formula; symmetry; system; functional; remark; result
ordered Al₀.₅In₀.₅N; R3̄m; on the lattice of ScInN2; GGA-PBEsol; doubtful; "average electronic part of the relative permittivity 9.160; directionally averaged long-wavelength refractive index 3.027"
GeSb₂Te₄; -; 2D sheet; HSE06@PBE; -; theoretical lowest direct bandgap 0.891 eV
PdVPt₂Ge₂Si₂; Pm; -; MACE-MPA-0 (machine-learned potential); -; formation energy per atom -0.45 eV atom⁻¹
Pt2Ni2SiGe3; Pm; +2.4% uniaxial strain along [010]; GGA-PBE; -; volume per atom 15.1 A^3/atom
Ti₂V₂CN; Pm; -; GGA-PBE; -; average V-site bond length (3 nearest neighbors) 2.013 Å
SnGeO4; Pmn21; -2% biaxial strain in the (010) plane; GGA-PBE; -; theoretical VBM–CBM gap 1.01 eV
ordered CsGeCl₁.₅Br₁.₅; Cm; +2.25% shear strain between [001] and [010]; revPBE; doubtful: the gap is so narrow that the bands may be inverted; directional harmonic mean hole mass ⟨1/m_h*⟩⁻¹ 0.029 mₑ
VTiO₄; Pmn2₁; -; GGA-PBE; -; "density of states within about 0.4 eV of the Fermi energy 0.340 states/eV per atom; spin polarization around the Fermi energy 92.98 %; max. atomic spin moment m_s 0.789 μB"
Sn₂ScKO₆; P4/mmm; at 8 GPa; GGA-PBEsol; -; "lattice constant a 3.915 Å; lattice parameter c 7.924 Å; volumetric mass density 5.709 g/cm3; mean nearest-neighbour distance 2.119 Å; minimum first-shell coordination distance d_min of O 1.978 Å; maximum distance from O to its first-shell neighbors 1.993 Å"
Zn₄PbSeTe₄; R3m; -; GGA-PBEsol; -; volume per atom 29.5 A^3/atom
ordered Ta₀.₅Nb₀.₅N; P3m1; -; r²SCAN; -; formation energy per atom -0.94 eV atom⁻¹
W₂ZrN₃; P3̄m1; -; PET-OMat-S (machine-learned potential); -; formation energy per atom -0.50 eV atom⁻¹
H2SiMoO6; R-3; -; GW (G₀W₀@PBE); -; theoretical VBM–CBM gap 2.24 eV
MnPtAs; F-43m; spins alternating (001) planes; GGA-PBE; -; net magnetic moment μ 0.00 Bohr magnetons per atom
ordered Hf₀.₇₅Zr₀.₂₅N; Imm2; -; r²SCAN; -; maximum distance from Hf to its first-shell neighbors 2.271 Å
FePdCo₂; P2₁/m; -2.25% biaxial strain in the (001) plane; GGA-PBEsol; -; "maximum distance from Fe to its first-shell neighbors 2.587 Å; ε_⊥ (normal to the (001) plane) 3.418 %"